DFT results

formula, space group, functional, reflectance at 450 nm [%], reflectance at 550 nm [%], reflectance at 633 nm [%], reflectance at 650 nm [%]
Rh₃ZrSc₂Si₃, #38, r²SCAN, 49, 47, 48, 48
La2Pt, Pnma, r²SCAN, 48, 60, 62, 62
Au₃CaSi₂, #12, r²SCAN, 48, 54, 58, 59
Sc2FeAl3, R-3m, r²SCAN, 48, 50, 51, 52
CaC₁₂, #191, r2SCAN+rVV10, 16, 38, 64, 70
Ag₆LaCa₅, #65, r²SCAN, 54, 58, 48, 45
Mn₂BaGe₂, #139, r²SCAN, 44, 48, 48, 48
VIrPtZn, P4mm, r²SCAN, 58, 60, 63, 63
Al₆Ag₁₂Mg, #148, r²SCAN, 69, 72, 72, 73
ZnNiLa₃, #12, r²SCAN, 63, 64, 63, 63
Ni₂PrB₂C, #139, r²SCAN, 53, 48, 46, 46
Pd₂Ba₃P₃, #63, r2SCAN+rVV10, 33, 33, 32, 33
Ga₂NiMn, #123, r²SCAN, 44, 49, 50, 49
Sn₆NiCa₂, #38, r²SCAN, 53, 57, 59, 59
InZnAg₂Ba, #44, r²SCAN, 61, 63, 71, 72
AuCo₄Hf, #216, r²SCAN, 51, 55, 56, 57
Al₄Ga₅Ag, #12, r²SCAN, 80, 80, 79, 79
VTaB₄, #71, r²SCAN, 49, 64, 71, 72
YGe₂, #65, r²SCAN, 52, 56, 61, 62
FeNiCu, Imm2, r²SCAN, 61, 61, 60, 60
CoZnAs, P4/nmm, r²SCAN, 36, 41, 40, 39
AuCuSc₂C, #123, r²SCAN, 47, 51, 48, 48
YZrRu2, P4/mmm, r²SCAN, 41, 45, 52, 53
ordered RhGa₀.₅Al₀.₅, #225, r²SCAN, 45, 41, 45, 46